DFT results

* GexPt1−xTe (x = 0.933) (R3m, No. 160), configurationally random alloy: r2SCAN+rVV10 volume 26 Å³/atom
* β-sodium gallate, V_O, site at 0.04 0.59 0.36, multiplicity 4, Wyckoff letter a: r2SCAN with HSE06 band edges (remark: further charges may be stable) emission width at 300 K (electron capture at charge +2) 0.67 eV
* MgxZn1−xSiN2 (x = 0.875) (Pna2_1, No. 33), configurationally random alloy: DFT-r2SCAN volume 11 Å³/atom
* (110) Al4SnO7 surface (Pmn2_1, No. 31), O termination above Sn, from the bulk band edges: DFT-HSE06 ionization energy 6.9 eV
* Ti2Ru3As2 (R3m), Se on As's site, site 3a at 0 0 0.74, in the growth that favours it most: r2SCAN with HSE06 band edges (remark: further charges may be stable) formation energy with Fermi level at valence band top (charge +1) 1.04 eV, formation energy with Fermi level at valence band top (charge 0) 1.92 eV
* (010) ordered Ga0.2Al0.8Sb surface (Imm2, No. 44), GaSb termination above AlSb, from the bulk band edges: r2SCAN+rVV10 ionization energy 5.0 eV
* Zn2GaPN4 (I-4, No. 82), N_Zn, site at 0 0 0, multiplicity 2, Wyckoff letter a: DD-RSH-CAM (remark: further charges may be stable) transition level above valence band (0/-1) 3.03 eV, transition level below conduction band (0/-1) 1.43 eV, transition level above valence band (-1/-2) 3.30 eV, transition level below conduction band (-1/-2) 1.17 eV
* alpha-gallium(III) nitride, V_Ga-Ca_Ga complex: DFT-r2SCAN (remark: Ca_Ga–v_Ga(+1) can rearrange into a lower defect; the host may rearrange around Ca_Ga–v_Ga(+1); Ca_Ga–v_Ga can rearrange into a lower defect) binding energy (positive if they attract) (Ca_Ga(0) + v_Ga(+1) → Ca_Ga–v_Ga(+1)) 1.82 eV